Simulation summary

[ωB97M-V with measured sublimation enthalpies] reaction Rh(hfac)(CO)2(g) + 3 NH3(g) → Rh(s) + 3 HCN(g) + 4 CO(g) + 1/2 H2(g) + 6 HF(g), hfac: hexafluoroacetylacetonate (remark: this method missed its lab check): heat of reaction at 298 K (ΔH) = 3.76 eV
[ωB97M(2) with measured sublimation enthalpies] reaction Cu(hfac)2(g) + CH3CH(CH3)OH(g) → Cu(s) + 2 Hhfac(g) + CH3C(CH3)O(g), Hhfac: hexafluoroacetylacetone (enol), hfac: hexafluoroacetylacetonate (remark: the same calculation in ωB97M-V missed its lab check): heat of reaction at 298 K (ΔH) = -0.15 eV
[ωB97M(2) with measured sublimation enthalpies and rev-vdW-DF2's formation energy of the solid] Co2(CO)8(g) + SiH2Cl2(g) → Co2Si(s) + 8 CO(g) + 2 HCl(g) (remark: the same calculation in ωB97M-V missed its lab check): heat of reaction at 298 K (ΔH) = 8.47 eV
[ωB97M-V with measured sublimation enthalpies] reaction Ni(tmeda)Cl2(g) + SiH(CH3)3(g) → Ni(s) + SiCl2(g) + 7/2 C2H2(g) + 2 HCN(g) + 17/2 H2(g), tmeda: tetramethylethylenediamine (remark: this method missed its lab check): heat of reaction at 298 K (ΔH) = 14.92 eV
[ωB97M-V with measured sublimation enthalpies and rev-vdW-DF2's formation energy of the solid] the reaction 2 Ni(iPr-dad)2(g) + 3 Al(CH3CH(CH2)CH3)3(g) → Ni2Al3(s) + 9 CH3C(CH2)CH3(g) + 8 CH3CCH(g) + 8 HCN(g) + 33/2 H2(g), iPr-dad: 1,4-diisopropyl-1,4-diazabutadiene (remark: this method missed its lab check): heat of reaction at 298 K (ΔH) = 30.10 eV
[ωB97M-V with measured sublimation enthalpies] reaction of one gaseous W(C6H6)2 with 3 gaseous N2H4 to give solid tungsten plus one gaseous C6H6, 6 gaseous HCN and 6 gaseous H2 (remark: this method missed its lab check): heat of reaction at 298 K (ΔH) = 2.34 eV
[CCSD(T) with measured sublimation enthalpies and rev-vdW-DF2's formation energy of the solid] reaction 3 AlH3(N(CH3)3)(g) + 1/2 [Cu(Me-amd)]2(g) → CuAl2(s) + AlH2(Me-amd)(g) + 3 N(CH3)3(g) + 7/2 H2(g), Me-amd: N,N'-dimethylacetamidinate: heat of reaction at 298 K (ΔH) = -0.93 eV
[ωB97M(2) with measured sublimation enthalpies and rev-vdW-DF2's formation energy of the solid] reaction 9 Cu(P(CH3)3)(acac)(g) + 9 [Al(CH3)2Cl]2(g) → Cu9Al4(s) + 9 Al(acac)Cl2(g) + 5 Al(CH3)3(g) + 9 P(CH3)3(g) + 21 CH3(g), acac: acetylacetonate (remark: the same calculation in ωB97M-V missed its lab check): heat of reaction at 298 K (ΔH) = 28.89 eV
[ωB97M-V with measured sublimation enthalpies and rev-vdW-DF2's formation energy of the solid] reaction 1/2 [NiCl2]2(g) + 6 SiH3Cl(g) → NiSi2(s) + 4 SiH2Cl2(g) + 5 H2(g) (remark: this method missed its lab check): heat of reaction at 298 K (ΔH) = -3.75 eV
[ωB97M(2) with measured sublimation enthalpies and rev-vdW-DF2's formation energy of the solid] reaction Cu(hfac)(cod)(g) + 2/3 [AlH(CH3)2]3(g) → CuAl(s) + Al(hfac)(CH3)2(g) + cod(g) + 2 CH4(g), cod: 1,5-cyclooctadiene, hfac: hexafluoroacetylacetonate (remark: the same calculation in ωB97M-V missed its lab check): heat of reaction at 298 K (ΔH) = -2.38 eV
[ωB97M(2) with measured sublimation enthalpies and rev-vdW-DF2's formation energy of the solid] the reaction Ni(iPr-amd)2(g) + AlH3(N(CH3)3)(g) → NiAl(s) + 2 CH3CH(CH3)NC(CH3)NC(CH3)CH3(g) + N(CH3)3(g) + 5/2 H2(g), iPr-amd: N,N'-diisopropylacetamidinate (remark: the same calculation in ωB97M-V missed its lab check): heat of reaction at 298 K (ΔH) = -0.24 eV
[ωB97M-V with measured sublimation enthalpies and rev-vdW-DF2's formation energy of the solid] reaction 2 Ni(iPr-dad)2(g) + SiCl4(g) → Ni2Si(s) + 2 iPr-dad(g) + 6 C2H4(g) + 4 HCN(g) + 4 HCl(g), iPr-dad: 1,4-diisopropyl-1,4-diazabutadiene (remark: this method missed its lab check): heat of reaction at 298 K (ΔH) = 10.36 eV
[ωB97M(2) with measured sublimation enthalpies and rev-vdW-DF2's formation energy of the solid] net deposition reaction TiCl4 (g) + 8 SiH3Cl (g) -> TiSi2 (s) + 6 SiH2Cl2 (g) + 6 H2 (g) (remark: the same calculation in ωB97M-V missed its lab check): heat of reaction at 298 K (ΔH) = -1.40 eV
[ωB97M-V with measured sublimation enthalpies and rev-vdW-DF2's formation energy of the solid] Co(CO)3(NO)(g) + 2 SiH2Cl2(g) → CoSi2(s) + 3 CO(g) + NO(g) + 4 HCl(g) (remark: this method missed its lab check): heat of reaction at 298 K (ΔH) = 1.99 eV
[ωB97M(2) with measured sublimation enthalpies and rev-vdW-DF2's formation energy of the solid] the reaction Sc(N(CH3)2)3(g) + 1/3 Si3H8(g) → ScSi(s) + 3 CH3NCH2(g) + 17/6 H2(g) (remark: the same calculation in ωB97M-V missed its lab check): heat of reaction at 298 K (ΔH) = 1.99 eV
[ωB97M(2) with measured sublimation enthalpies] reaction Ir(EtCp)(chd)(g) + 7/2 N2H4(g) → Ir(s) + C6H6(g) + 7 HCN(g) + 9 H2(g), chd: 1,3-cyclohexadiene (remark: the same calculation in ωB97M-V missed its lab check): heat of reaction at 298 K (ΔH) = 6.04 eV